First-principles data

At the r2SCAN on r2SCAN+rVV10 geometries level, a polar o-phase (Pca21) Hf0.5Zr0.5O2 (011) film with 8 layers of metal ions and vacuum on both sides (polar axis c, Hf and Zr in alternate planes, 1×2 cell, with 3 × (F⁻ added on the positive face and O replaced by F on the negative face) per 75 Å² cell) (remark: not checked against measurements; includes the effect of the field from its faces' net charge; the bare film is only metastable; it may have no barrier to the lower form; only metastable) shows a ΔE per added surface charge pair vs. the bare slab (HF consumed, H2O released, ΔE < 0 is favorable) of -3.322 eV.
According to r2SCAN on r2SCAN+rVV10 geometries, a free-standing (101) film of 12 cation layers cut from polar orthorhombic (Pca21) HfO2 (polar axis c, with 1 × (F⁻ added on the positive face and O replaced by F on the negative face) per 36 Å² cell) (remark: not checked against measurements; the bare film is only metastable) has a ΔE per added surface charge pair vs. the bare slab (HF consumed, H2O released, ΔE < 0 is favorable) of -5.010 eV.
According to LDA on r2SCAN+rVV10 geometries, a free-standing (110) slab of tetragonal (P42/nmc) ZrO2 with 6 cation layers (indexed on a 3.6 × 3.6 × 5.2 Å cell, with 2 × (O replaced by 2 F) on each face per 26 Å² cell) (remark: not checked against measurements; the bare film is only metastable; it may have no barrier to the lower form; only metastable) has a ΔE_rxn per O exchanged for 2 F (clean-slab reference, HF consumed, H2O formed, negative if favored) of -2.918 eV.